First-principles data

- (010)-oriented monoclinic ordered Cs$_{0.5}$Rb$_{0.5}$ surface [P2$_1$/m], 21.0 Å film: GGA-PBEsol (remark: doubtful: the k-mesh, or the interpolation on it, may be too coarse) D(E) averaged from about 0.2 eV below to about 0.2 eV above E$_F$ 0.999 states/eV per atom
- vulcanite copper monotelluride, two-dimensional structure, 1 layer: r2SCAN+D3(BJ) D(E) averaged from about 0.2 eV below to about 0.2 eV above E$_F$ 0.329 states/eV per atom
- monoclinic BiSb$_3$Te$_6$ [Cm]: GGA-PBEsol D(E) averaged from about 0.2 eV below to about 0.2 eV above E$_F$ 0.044 states/eV per atom
- orthorhombic Nb$_2$CN [Imm2]: optB86b-vdW D(E) averaged from about 0.2 eV below to about 0.2 eV above E$_F$ 0.529 states/eV per atom, mean Fermi speed 3.340 10⁵ m/s
- (100)-oriented monoclinic PdNi$_4$ surface [C2/m], 10.8 Å film: LDA D(E) averaged from about 0.2 eV below to about 0.2 eV above E$_F$ 1.809 states/eV per atom, DOS spin polarization near E$_F$ -79.37 %, max. atomic spin moment m$_s$ 0.771 μ_B
- FeS [P4/nmm], sheet, 5 layers: LDA (remark: doubtful) D(E) averaged from about 0.2 eV below to about 0.2 eV above E$_F$ 0.539 states/eV per atom
- monoclinic NbWS$_2$Se$_2$ [Cm], two-dimensional structure, 1 layer: r2SCAN+D3(BJ) D(E) averaged from about 0.2 eV below to about 0.2 eV above E$_F$ 0.464 states/eV per atom
- LiAl, (110) film, about 11 Å thick, with Zn for the outermost Li: GGA-PBEsol (remark: doubtful) D(E) averaged from about 0.2 eV below to about 0.2 eV above E$_F$ 0.351 states/eV per atom
- (11-20)-oriented trigonal copper indium oxide surface [P3m1], 8.6 Å film: r2SCAN+SOC D(E) averaged from about 0.2 eV below to about 0.2 eV above E$_F$ 0.545 states/eV per atom
- (111)-oriented NaTl-type LiCd surface, 3.9 Å film: WC D(E) averaged from about 0.2 eV below to about 0.2 eV above E$_F$ 0.523 states/eV per atom
- (101)-oriented tetragonal Cu$_2$TlS$_2$ surface [I4/mmm], 10.7 Å film: GGA-PBEsol D(E) averaged from about 0.2 eV below to about 0.2 eV above E$_F$ 0.519 states/eV per atom
- (111)-oriented cubic cobalt surface [Fm-3m], 10.0 Å film: PW91 D(E) averaged from about 0.2 eV below to about 0.2 eV above E$_F$ 1.106 states/eV per atom, DOS spin polarization near E$_F$ -72.81 %, max. atomic spin moment m$_s$ 1.754 μ_B
- monoclinic TaNbWSe$_4$S$_2$ [Cm]: LDA (remark: doubtful) D(E) averaged from about 0.2 eV below to about 0.2 eV above E$_F$ 0.252 states/eV per atom
- orthorhombic ZrTiN [Pmn2$_1$]: r²SCAN D(E) averaged from about 0.2 eV below to about 0.2 eV above E$_F$ 0.457 states/eV per atom
- Ti3NbN4 [I4/mmm], (100) surface, 4.3 Å film: optB88-vdW D(E) averaged from about 0.2 eV below to about 0.2 eV above E$_F$ 0.526 states/eV per atom
- (001)-oriented tetragonal molybdenum disilicide surface, 11.7 Å film: GGA-PBE D(E) averaged from about 0.2 eV below to about 0.2 eV above E$_F$ 0.339 states/eV per atom